First-principles data

With r2SCAN's harmonic phonons, we obtain for chalcopyrite MgSiP2 (space group I-42d) a zero-point shift of the gap at a fixed lattice, with r2SCAN's phonons of -83 meV and a shift of the gap at 300 K at a fixed lattice, with r2SCAN's phonons of -136 meV.

With r2SCAN's harmonic phonons, we obtain for CuZn2AlSe4 (space group I-42m) a zero-point shift of the gap at a fixed lattice, with r2SCAN's phonons of -55 meV and a shift of the gap at 300 K at a fixed lattice, with r2SCAN's phonons of -104 meV.

With r2SCAN's harmonic phonons, we obtain for defect chalcopyrite ZnGa2Te4 a zero-point shift of the gap at a fixed lattice, with r2SCAN's phonons of -48 meV and a shift of the gap at 300 K at a fixed lattice, with r2SCAN's phonons of -153 meV.